Simulation summary

KLi$_2$BO$_3$(010) surface (Pnma), outermost layer Li, subsurface O, from the bulk band edges
functional: hybrid DFT (HSE06)
EA: -0.06 eV